{"formula": "Nb2GaC MAX phase", "sg": "P63/mmc", "case": "Ge substituting for C, 1 in 8", "xc": "HSE06", "substitutional energy [eV]": 4.39}
{"formula": "Ta2RuSi2", "sg": "C2/m", "case": "aluminum-for-silicon substitution, 1 in 12", "xc": "PET-MAD-S 1.6 (machine-learned potential)", "substitutional energy [eV]": 0.82}